Calculated properties

We ran r2SCAN on Sc2SeY (#63) and found that its ρλ figure of merit along the worst transport axis is 83.5 ×10⁻¹⁶ Ω m² and its spin polarization P of the electric current is 43 %.
When Fe3Ni7 (#12) is calculated with r2SCAN, the ρλ figure of merit along the worst transport axis is 12.4 ×10⁻¹⁶ Ω m² and the spin polarization P of the electric current is 81 %.
We ran r2SCAN on Al5Ga6 (#12) and found that its ρλ figure of merit along the worst transport axis is 11.8 ×10⁻¹⁶ Ω m².
We ran r2SCAN on Al4Ge2NiY (#166) and found that its ρλ figure of merit along the worst transport axis is 61.1 ×10⁻¹⁶ Ω m².
We ran r2SCAN+rVV10 on Ba6Se5 (#12) and found that its ρλ figure of merit along the worst transport axis is 73.1 ×10⁻¹⁶ Ω m² and its spin polarization P of the electric current is -1 %.
When MgPd3Zn2 (#123) is calculated with r2SCAN, the ρλ figure of merit along the worst transport axis is 14.0 ×10⁻¹⁶ Ω m².
When CuGeMg2Se4 (#121) is calculated with r2SCAN+rVV10, the ρλ figure of merit along the worst transport axis is 149 ×10⁻¹⁶ Ω m².
We ran r2SCAN on CaLaGe3 (Cmcm) and found that its ρλ figure of merit along the worst transport axis is 48.1 ×10⁻¹⁶ Ω m².